Computed values

## Pd2Si (space group P-62m), Si_{i} defect
r2SCAN results
remark: not checked against measurements; the crystal distorts easily, so it may depend on the cell
migration volume (along c): 0.1 Å³
magnitude of the saddle's imaginary frequency (along c): 0.5 THz

## HfSi2 (space group Cmcm), Si_{i} defect
r2SCAN results
remark: not checked against measurements
migration volume (along b): 3.2 Å³
Vineyard attempt frequency (along b): 18 THz
magnitude of the saddle's imaginary frequency (along b): 3.7 THz

## RhSi (space group Pnma), V_Rh-V_Si divacancy
r2SCAN results
remark: not checked against measurements; a lower path may exist
migration volume (along b): -1.8 Å³
Vineyard attempt frequency (along b): 220 THz
magnitude of the saddle's imaginary frequency (along b): 2.7 THz

## AlRe2 (space group I4/mmm), V_Re-V_Al divacancy
r2SCAN results
remark: not checked against measurements; a lower path may exist; uses lower magnetic states in which it wasn't relaxed
migration volume (in the basal plane): 3.9 Å³
Vineyard attempt frequency (in the basal plane): 11 THz
magnitude of the saddle's imaginary frequency (in the basal plane): 2.1 THz